First-principles data

Formula, System, Theory, Remark, ¹⁷⁷Hf HFC principal value A_ii (lowest in magnitude) [MHz], ¹⁷⁷Hf principal hyperfine coupling constant (middle by magnitude) [MHz], ¹⁷⁷Hf HFC principal value A_ii (greatest in magnitude) [MHz]
baddeleyite-type HfO2, "native oxygen interstitial complexed with a silicon substitutional on hafnium (O_i–Si_Hf), charge -1, spin 1/2, about C1 symmetry, nucleus: Hf with 7 O at 2.04 to 2.27 Å, 2.14 Å from the atom with the most spin", HSE, this charge is never the stable one; the isotropic part lacks core polarization, -8.43, -8.58, -10.2